Simulation summary

crystal & system & method & remark & initial-state chemical shift of the Zn 1s binding energy from its mean in the defect-free film [eV] & Zn 1s BE shift (initial state only, same atom, defective minus pristine) [eV] \\
\hline
glassy InGaZnO4 & Zn atom (bonded to 4 O; 3.99 Å from the defect) at an O vacancy holding one H (charge +1; as H on metal; the missing O was bonded to 3 In and 1 Zn; nearest metals Zn at 2.1 Å, In at 2.1 Å, In at 2.6 Å, In at 2.8 Å and Ga at 3.0 Å) & r²SCAN & not checked against measurements; a learned potential made the glass; the structure isn't a minimum in HSE06; without the cell's charged background, about 0.2 eV higher per unit of positive charge; with the core hole its sign may differ & -0.02 & 0.02 \\